Computed values

Task: estimate the transition-state theory on HSE06-D3(BJ)//r²SCAN+rVV10 with a CCSD(T) cluster correction result for the etch step H2O2(g) → H2O (near the surface, with no covalent bond to it) + O (on the site's own Si and its neighbour Si), with the surface's Si-Si parted (the first reaction of H2O2 near the Si-Si back bond of (*Si)(*SiH)SiF2; once the site has reacted with 1 HF) on Si(110) with a monolayer of H (one on each outermost Si atom) (cell area 1.25 nm²) (remark: r2SCAN+rVV10 missed its lab check on barriers; another bond may react more easily).
Answer: base-10 logarithm of the reaction rate in s⁻¹ per unoccupied site, starting from the gaseous reactant at 1 Torr and 25 °C -5.5, base-10 logarithm of the reaction rate in s⁻¹ per unoccupied site, starting from the gaseous reactant at 1 Torr and 250 °C -2.4, base-10 logarithm of the reaction rate in s⁻¹ per unoccupied site, starting from the gaseous reactant at 1 Torr and 600 °C -0.6, log base 10 of the per-second reaction rate constant of the adsorbed species at 25 °C 0.5, log base 10 of the per-second reaction rate constant of the adsorbed species at 250 °C 5.2 and log base 10 of the per-second reaction rate constant of the adsorbed species at 600 °C 7.7

Task: estimate the transition-state theory on HSE06-D3(BJ)//r²SCAN+rVV10 with a ωB97M-V cluster correction result for the etch step (*O)SiF3 + CF3(g) → *O• + SiF3(CF3)(g) (CF3• breaking the last Si-O back bond, from the Si side; once the site has reacted with 2 HF) on α-cristobalite SiO2(101) with 4.9 F per nm² (1.63 nm² cell) (remark: r2SCAN+rVV10 missed its lab check on barriers; a lower path may exist; semilocal DFT tends to lower or remove radicals' barriers; the products lie above the transition state).
Answer: base-10 logarithm of the reaction rate in s⁻¹ per unoccupied site, starting from the gaseous reactant at 1 Torr and 25 °C -41.8, base-10 logarithm of the reaction rate in s⁻¹ per unoccupied site, starting from the gaseous reactant at 1 Torr and 250 °C -23.1, base-10 logarithm of the reaction rate in s⁻¹ per unoccupied site, starting from the gaseous reactant at 1 Torr and 600 °C -13.0 and log base 10 of the per-second reaction rate constant of the adsorbed species at 25 °C -32.3

Q: What does transition-state theory on RPBE//r²SCAN+rVV10 give for the reaction Bi(CH3)3(g) → Bi(CH3)2* + CH3* (dissociative adsorption; Bi(CH3)2 goes to the P atom and CH3 to the In atom) at two bonded surface atoms (bare In and bare P) on clean InP(110) (1.47 nm² cell) (remark: r2SCAN+rVV10 missed its lab check on barriers)?
A: The base-10 logarithm of the forward reaction rate (s⁻¹ per vacant site) for the gaseous reactant at 1 Torr and 400 °C is -9.1, the base-10 logarithm of the forward reaction rate (s⁻¹ per vacant site) for the gaseous reactant at 1 Torr and 550 °C is -7.2 and the base-10 logarithm of the forward reaction rate (s⁻¹ per vacant site) for the gaseous reactant at 1 Torr and 700 °C is -5.9.

Q: What does transition-state theory on rev-vdW-DF2//r²SCAN+rVV10 give for the reaction H2 → H* + H* (dissociative adsorption) on bare Ge(100) showing the p(2×2) buckled-dimer structure (1.28 nm² supercell) (remark: r2SCAN+rVV10 missed its lab check on barriers)?
A: The log₁₀ of the rate of crossing the barrier from the gas, per free site, in s⁻¹, at p = 1 Torr and T = 100 °C is -4.4, the log₁₀ of the rate of crossing the barrier from the gas, per free site, in s⁻¹, at p = 1 Torr and T = 200 °C is -2.8, the log₁₀ of the rate of crossing the barrier from the gas, per free site, in s⁻¹, at p = 1 Torr and T = 300 °C is -1.7 and the log₁₀ of the rate of crossing the barrier from the gas, per free site, in s⁻¹, at p = 1 Torr and T = 400 °C is -0.9.

Task: estimate the transition-state theory on RPBE//r²SCAN+rVV10 result for the etch step CH2F2(g) → CH2F (on 1 As) + F (on 1 Ga) (CH2F2 breaking its C-F bond) on bare GaAs(110) (1.35 nm² cell) (remark: not checked against measurements).
Answer: base-10 logarithm of the reaction rate in s⁻¹ per unoccupied site, starting from the gaseous reactant at 1 Torr and 25 °C -19.3, base-10 logarithm of the reaction rate in s⁻¹ per unoccupied site, starting from the gaseous reactant at 1 Torr and 250 °C -10.3 and base-10 logarithm of the reaction rate in s⁻¹ per unoccupied site, starting from the gaseous reactant at 1 Torr and 600 °C -5.2

Task: estimate the transition-state theory on rev-vdW-DF2//r²SCAN+rVV10 result for the etch step Cl2(g) → Cl (on a further Ge) + Cl (on a further Si), with the surface's Si-Ge parted (the first reaction of Cl2 near the Ge-Si back bond of (*Ge)(*Si)(*SiH)GeH) on (2×1)-reconstructed Si0.5Ge0.5(100) surface with each dimer atom terminated by one hydrogen atom (at a site with one Ge that starts bonded to H at 1.54, Si at 2.40, Si at 2.46 and Ge at 2.44 Å, 1.22 nm² cell) (remark: r2SCAN+rVV10 missed its lab check on barriers; another bond may react more easily; one random arrangement of the alloy).
Answer: base-10 logarithm of the reaction rate in s⁻¹ per unoccupied site, starting from the gaseous reactant at 1 Torr and 25 °C 3.0, base-10 logarithm of the reaction rate in s⁻¹ per unoccupied site, starting from the gaseous reactant at 1 Torr and 250 °C 2.7, base-10 logarithm of the reaction rate in s⁻¹ per unoccupied site, starting from the gaseous reactant at 1 Torr and 600 °C 2.7, log base 10 of the per-second reaction rate constant of the adsorbed species at 25 °C 7.4, log base 10 of the per-second reaction rate constant of the adsorbed species at 250 °C 9.4 and log base 10 of the per-second reaction rate constant of the adsorbed species at 600 °C 10.4

Task: estimate the transition-state theory on HSE06-D3(BJ)//r²SCAN+rVV10 result for the etch step (*N)3Si(OH) + H2O(g) → (*N)2Si(OH)2 + *NH (H2O breaking the Si-N back bond, with a neighbouring group of the surface as the proton's relay) on amorphous Si3N4 with NH2 and NH surface densities of 4.3 and 4.3 nm⁻² (Si center, neighbors before reaction O (1.65 Å), N (1.73 Å), N (1.78 Å) and N (1.79 Å), scission of the 1.73 Å bond, 1.16 nm² cell) (remark: r2SCAN+rVV10 missed its lab check on barriers; a lower path may exist; its edge-sharing tetrahedra may be unusually reactive; one patch of a glass that a learned potential made; one site of one small amorphous model; the surface is metastable, as it has a lower form).
Answer: base-10 logarithm of the reaction rate in s⁻¹ per unoccupied site, starting from the gaseous reactant at 1 Torr and 250 °C -12.7, base-10 logarithm of the reaction rate in s⁻¹ per unoccupied site, starting from the gaseous reactant at 1 Torr and 600 °C -7.4, log base 10 of the per-second reaction rate constant of the adsorbed species at 25 °C -23.6, log base 10 of the per-second reaction rate constant of the adsorbed species at 250 °C -8.4 and log base 10 of the per-second reaction rate constant of the adsorbed species at 600 °C -0.4

Task: estimate the transition-state theory on HSE06-D3(BJ)//r²SCAN+rVV10 with a ωB97M-V cluster correction result for the etch step (*C)3Si• + HCl(g) → (*C)3SiCl + H(g) (the dangling bond taking Cl from HCl) on 4H-SiC(0001) slab whose top-layer Si atoms are each capped with a single H (cell area 0.98 nm²) (remark: r2SCAN+rVV10 missed its lab check on barriers; on the hexagonally stacked one of this polytype's two terraces; semilocal DFT tends to lower or remove radicals' barriers).
Answer: base-10 logarithm of the reaction rate in s⁻¹ per unoccupied site, starting from the gaseous reactant at 1 Torr and 25 °C -1.4, base-10 logarithm of the reaction rate in s⁻¹ per unoccupied site, starting from the gaseous reactant at 1 Torr and 250 °C 0.6, base-10 logarithm of the reaction rate in s⁻¹ per unoccupied site, starting from the gaseous reactant at 1 Torr and 600 °C 1.9 and log base 10 of the per-second reaction rate constant of the adsorbed species at 25 °C 5.4

Task: estimate the transition-state theory on r²SCAN+rVV10 result for the reaction SiH2Cl2 → SiH2Cl* + Cl* (dissociative adsorption) on TiO2(101) (anatase), bare (cell area 1.16 nm²) (remark: this method missed its lab check on barriers; other bonds change too).
Answer: base-10 logarithm of the forward reaction rate (s⁻¹ per vacant site) for the gaseous reactant at 1 Torr and 300 °C 4.3, base-10 logarithm of the forward reaction rate (s⁻¹ per vacant site) for the gaseous reactant at 1 Torr and 400 °C 3.8, base-10 log of the elementary-step rate constant, in s⁻¹, from the adsorbed initial state at 100 °C 8.1, base-10 log of the elementary-step rate constant, in s⁻¹, from the adsorbed initial state at 200 °C 9.0, base-10 log of the elementary-step rate constant, in s⁻¹, from the adsorbed initial state at 300 °C 9.6 and base-10 log of the elementary-step rate constant, in s⁻¹, from the adsorbed initial state at 400 °C 10.0

Task: estimate the transition-state theory on rev-vdW-DF2//r²SCAN+rVV10 result for the reaction O-H* + GaI3 → O-GaI2* + HI (first ligand exchange) on hydroxylated β-Ga2O3(010), with 5.8 terminal OH and 5.8 bridging OH per nm² (1.37 nm² cell) (remark: r2SCAN+rVV10 missed its lab check on barriers; a lower path may exist).
Answer: log₁₀ of the rate of crossing the barrier from the gas, per free site, in s⁻¹, at p = 1 Torr and T = 300 °C -1.2, log₁₀ of the rate of crossing the barrier from the gas, per free site, in s⁻¹, at p = 1 Torr and T = 400 °C -1.1, log10[k(100 °C)/s⁻¹], starting from the adsorbed state -5.9, log10[k(200 °C)/s⁻¹], starting from the adsorbed state -2.0, log10[k(300 °C)/s⁻¹], starting from the adsorbed state 0.6 and log10[k(400 °C)/s⁻¹], starting from the adsorbed state 2.4

Q: What does transition-state theory on rev-vdW-DF2//r²SCAN+rVV10 give for the reaction Ga(CH3)3(g) + NH2* → NH(Ga(CH3)2)* + CH4(g) (exchange with a surface group; the two bonds swap partners) at a surface In atom on otherwise adsorbate-free InN(10-10) surface (H on an adjacent N, 1.61 nm² surface cell) (remark: not checked against measurements; a barrierless path may exist; a higher saddle may lie on the way; a lower path may exist; the surface rearranged as it relaxed)?
A: The log₁₀ of the rate of crossing the barrier from the gas, per free site, in s⁻¹, at p = 1 Torr and T = 400 °C is -3.6, the log₁₀ of the rate of crossing the barrier from the gas, per free site, in s⁻¹, at p = 1 Torr and T = 550 °C is -2.8, the log₁₀ of the rate of crossing the barrier from the gas, per free site, in s⁻¹, at p = 1 Torr and T = 700 °C is -2.3, the log10[k(400 °C)/s⁻¹], starting from the adsorbed state is -1.6, the log10[k(550 °C)/s⁻¹], starting from the adsorbed state is 1.3 and the log10[k(700 °C)/s⁻¹], starting from the adsorbed state is 3.2.

Q: What does transition-state theory on ωB97M-V//r²SCAN+rVV10 give for the reaction SiH4(g) → SiH3* + H* (dissociative adsorption) at two atoms of one trimer (bare As and bare As) on clean InAs(111)B-2×2 (1.92 nm² cell) (remark: r2SCAN+rVV10 missed its lab check on barriers)?
A: The log₁₀ of the rate of crossing the barrier from the gas, per free site, in s⁻¹, at p = 1 Torr and T = 400 °C is -11.7, the log₁₀ of the rate of crossing the barrier from the gas, per free site, in s⁻¹, at p = 1 Torr and T = 550 °C is -8.9, the log₁₀ of the rate of crossing the barrier from the gas, per free site, in s⁻¹, at p = 1 Torr and T = 700 °C is -7.0, the log10[k(400 °C)/s⁻¹], starting from the adsorbed state is -5.4, the log10[k(550 °C)/s⁻¹], starting from the adsorbed state is -2.3 and the log10[k(700 °C)/s⁻¹], starting from the adsorbed state is -0.1.

Task: estimate the transition-state theory on ωB97M-V//r²SCAN+rVV10 result for the reaction N2H4(g) + CH3* → N2H3* + CH4(g) (exchange with a surface group; the molecule's H atom bonds to the surface group's C atom, and the rest of the molecule stays on the surface) at a surface Ga atom on GaN(0001) with H background coverage around the reaction site (fractional H surface coverage 0.75, Ga-H at a neighbouring site, slab supercell with 1.05 nm² surface area per side) (remark: not checked against measurements).
Answer: log₁₀ of the rate of crossing the barrier from the gas, per free site, in s⁻¹, at p = 1 Torr and T = 700 °C 3.9, log₁₀ of the rate of crossing the barrier from the gas, per free site, in s⁻¹, at p = 1 Torr and T = 900 °C 3.3, log₁₀ of the rate of crossing the barrier from the gas, per free site, in s⁻¹, at p = 1 Torr and T = 1100 °C 3.0, log10[k(700 °C)/s⁻¹], starting from the adsorbed state 5.0, log10[k(900 °C)/s⁻¹], starting from the adsorbed state 6.4 and log10[k(1100 °C)/s⁻¹], starting from the adsorbed state 7.4

Task: estimate the transition-state theory on HSE06-D3(BJ)//r²SCAN+rVV10 result for the reaction O-WCl4* + H2O → O-WCl3(OH)* + HCl (co-reactant's ligand exchange; following O-H* + WCl5 → O-WCl4* + HCl; the grafted W is bonded to one O of the surface) on hydroxylated α-Al2O3(0001), with 15.3 bridging OH per nm² (1.37 nm² cell) (remark: r2SCAN+rVV10 missed its lab check on barriers).
Answer: log₁₀ of the rate of crossing the barrier from the gas, per free site, in s⁻¹, at p = 1 Torr and T = 100 °C -2.4, log₁₀ of the rate of crossing the barrier from the gas, per free site, in s⁻¹, at p = 1 Torr and T = 200 °C -1.5, log₁₀ of the rate of crossing the barrier from the gas, per free site, in s⁻¹, at p = 1 Torr and T = 300 °C -1.0, log₁₀ of the rate of crossing the barrier from the gas, per free site, in s⁻¹, at p = 1 Torr and T = 400 °C -0.5, log10[k(100 °C)/s⁻¹], starting from the adsorbed state 1.2 and log10[k(200 °C)/s⁻¹], starting from the adsorbed state 3.5

Task: estimate the transition-state theory on r²SCAN+rVV10 result for the reaction N2H4 → NHNH2* + H* (dissociative adsorption) on clean (111) surface of Pd (1.05 nm² supercell) (remark: this method missed its lab check on barriers; r2SCAN+rVV10's magnetism here may be an artefact).
Answer: log₁₀ of the rate of crossing the barrier from the gas, per free site, in s⁻¹, at p = 1 Torr and T = 300 °C 4.8, log₁₀ of the rate of crossing the barrier from the gas, per free site, in s⁻¹, at p = 1 Torr and T = 400 °C 4.3, log10[k(100 °C)/s⁻¹], starting from the adsorbed state 1.5, log10[k(200 °C)/s⁻¹], starting from the adsorbed state 3.9, log10[k(300 °C)/s⁻¹], starting from the adsorbed state 5.5 and log10[k(400 °C)/s⁻¹], starting from the adsorbed state 6.6

Task: estimate the transition-state theory on HSE06-D3(BJ)//r²SCAN+rVV10 result for the reaction SiH3(g) + H* → SiH4(g) (abstraction by a radical) at a surface C atom on H-terminated diamond(110) (1.07 nm² supercell) (remark: r2SCAN+rVV10 missed its lab check on barriers).
Answer: log₁₀ of the rate of crossing the barrier from the gas, per free site, in s⁻¹, at p = 1 Torr and T = 700 °C 2.9, log₁₀ of the rate of crossing the barrier from the gas, per free site, in s⁻¹, at p = 1 Torr and T = 900 °C 3.3 and log₁₀ of the rate of crossing the barrier from the gas, per free site, in s⁻¹, at p = 1 Torr and T = 1100 °C 3.6